Simulation summary

HSE06 run on cesium rubidium gallium oxide CsRbGa₂O₄ (Pbca) finished: computed energy gap = 5.0 eV
r²SCAN run on Si₃O₆I (C2/m) finished: computed energy gap = 1.9 eV
HSE06 run on LuBeScHfO6 (P21) finished: computed energy gap = 5.8 eV
r2SCANh run on bismuth titanium oxide Bi₂Ti₃O₉ (P2₁/m) finished: computed energy gap = 3.0 eV
HSE06 run on indium fluoride InF₃ (R-3c) finished: computed energy gap = 6.5 eV [measured: band gap = 8.2 eV]
PBEsol run on CsSbTe (P21/m) finished: computed energy gap = 0.0 eV
r2SCAN+rVV10 run on Zn4SbAsI2 (I-42m) finished: computed energy gap = 1.7 eV
SCAN run on platinum iridium oxide PtIrO₂ (R-3m) finished: computed energy gap = 0.0 eV
r²SCAN run on ZnSn2Cl6 (C2/c) finished: computed energy gap = 3.7 eV
HSE06 run on cadmium beryllium oxide CdBeO₂ (I-42d) finished: computed energy gap = 2.9 eV
HSE06 run on AlSnGeSb (R3m) finished: computed energy gap = 0.7 eV
r²SCAN run on Rb₃Ba₄AgHf₄Nb₄O₂₄ (P-43m) finished: computed energy gap = 2.9 eV
DD-r2SCANH with spin-orbit coupling run on ScTeI (Pmmn) finished: computed energy gap = 1.5 eV
HSE06 run on potassium nickel fluoride K₂NiF₆ (P-3m1) finished: computed energy gap = 4.5 eV
HSE06 run on silver beryllium sulfide Ag₂Be₅S₆ (P-4m2) finished: computed energy gap = 2.0 eV
HSEsol run on Pb₄CuSe₄Cl (P3m1) finished: computed energy gap = 1.0 eV
r²SCAN run on sodium copper antimonide Na₅CuSb₂ (R-3m) finished: computed energy gap = 0.8 eV
HSE06+D3 run on ordered W₀.₅Mo₀.₅Te₂ (P-6m2) finished: computed energy gap = 1.2 eV
HSE06 run on silver iridium sulfide Ag₉Ir₁₃S₂₄ (P-31m) finished: computed energy gap = 1.8 eV
HSE06 run on rubidium potassium aluminum oxide RbKAl₂O₄ (Pbca) finished: computed energy gap = 5.8 eV
HSE06 run on Na4CaP14 (R-3) finished: computed energy gap = 2.5 eV
r²SCAN run on intermetallic NbCu (P4/nmm) finished: computed energy gap = 0.0 eV
HSE06 run on osmium platinum boride Os₅PtB₄ (P-6m2) finished: computed energy gap = 0.0 eV
r2SCAN+rVV10 run on nickel indium selenide Ni₉In₇Se₄ (R-3m) finished: computed energy gap = 0.0 eV